Computed values

Compound, Case, Method, Remark, Quadrupole interaction constant C_Q of the ⁷¹Ga nucleus [MHz]
low-density amorphous InGaZnO4 (4.75 g/cm³), "Ga atom (bonded to 4 O at 1.83 to 1.86 Å) (the lower in coupling of 2 such), quenched sample no. 8, free of defects", r²SCAN with semicore states, such values missed their lab check; a learned potential made the glass, -18.5
amorphous form of Ga2O3, "Ga atom (bonded to 4 O at 1.83 to 1.90 Å), quenched sample no. 2, free of defects", HSE06 on r²SCAN geometries, such values missed their lab check; a learned potential made the glass, -19.0